Simulation summary

cobalt on the Ni sublattice at the Σ3 (112)[11̄0] symmetric tilt grain boundary in NiAl with the CsCl structure (with 4.98 solute atoms per square nanometre) was studied in r2SCAN (remark: the solute's site lies off the boundary plane; the functionals differ on the solute's moment), where its Co solute magnetic moment equals 1.08 μB.
Within LDA, the cobalt impurity at a Σ13 (510)/[001] symmetric tilt grain boundary in face-centered cubic copper (occupying Cu lattice sites, 1.02 solutes per nm²) is found to have a Co solute magnetic moment of 1.55 μB.
Co at the Σ9 (114)[1-10] symmetric tilt grain boundary in bcc W (substituting for W, 4.69 solute atoms per nm²) was studied in r2SCAN (remark: the functionals differ on the solute's moment), where its Co solute magnetic moment equals 1.26 μB.
Within LDA, Co at the symmetric tilt GB in hcp Ru with boundary plane (101̄1) and tilt axis [12̄10] (occupying Ru lattice sites, 1.52 solutes per nm²) (remark: the functionals differ on the solute's moment) is found to have a Co solute magnetic moment of 0.00 μB.
Co at the Σ5(001) twist GB in fcc Rh (occupying Rh lattice sites, 2.77 solutes per nm²) was studied in PBEsol, where its Co solute magnetic moment equals 1.62 μB.
Within LDA, cobalt on the Al sublattice at the Σ3 (112)[11̄0] symmetric tilt grain boundary in RuAl with the CsCl structure (with 4.59 solute atoms per square nanometre) is found to have a Co solute magnetic moment of 1.20 μB.